Computed values

* monoclinic zirconium oxide [No. 14], Cl_O–Y_Zr pair, charge -1, spin 1/2, on the O site with 3 Zr at a mean 2.09 Å, about C1 symmetry, nucleus: Zr with 6 O at 2.09 to 2.29 Å and 1 Cl at 2.46 Å, with the most spin: r²SCAN on HSE06 geometries (remark: not checked against measurements) ⁹¹Zr quadrupole coupling constant CQ -26.5 MHz